We ran ωB97X-D3(BJ) on the gas-phase protolysis Sc(acac)3 + HI → Sc(acac)2I + Hacac (Hacac: acetylacetone (enol), acac: acetylacetonate) and found that its S(TS) − ΣS(isolated starting reactants) at 298 K and 1 bar for step 1 of 2 on the singlet path is -160.6 J/(mol K) and its zero-point vibrational energy (ZPVE) of the transition state relative to the separated reactants for singlet step 1 of 2 is 2.2 kJ/mol.
We ran ωB97X-D3(BJ) on the reaction of gaseous Pt(CH₃)₂(cod) with SiH(CH₃)₃ to give PtH(CH₃)(cod) and Si(CH₃)₄ (cod: 1,5-cyclooctadiene) and found that its S(TS) − ΣS(isolated starting reactants) at 298 K and 1 bar for step 1 of 2 on the singlet path is -194.2 J/(mol K) and its zero-point vibrational energy (ZPVE) of the transition state relative to the separated reactants for singlet step 1 of 2 is 8.2 kJ/mol.
We ran ωB97X-D3(BJ) on the gas-phase reaction of CpNi(allyl) with BCl₃ to give CpNiCl and BCl₂CH₂CHCH₂ (remark: spin-contaminated) and found that its S(TS) − ΣS(isolated starting reactants) at 298 K and 1 bar for step 1 of 2 on the singlet path is -177.0 J/(mol K) and its zero-point vibrational energy (ZPVE) of the transition state relative to the separated reactants for singlet step 1 of 2 is 1.2 kJ/mol.
When the gas-phase ligand exchange Rh(EtCp)(chd) + Al(CH3)3 → Rh(CH3)(chd) + Al(EtCp)(CH3)2 (chd: 1,3-cyclohexadiene) is calculated with ωB97X-D3(BJ), the S(TS) − ΣS(isolated starting reactants) at 298 K and 1 bar for step 1 of 2 on the singlet path is -204.8 J/(mol K) and the zero-point vibrational energy (ZPVE) of the transition state relative to the separated reactants for singlet step 1 of 2 is 5.1 kJ/mol.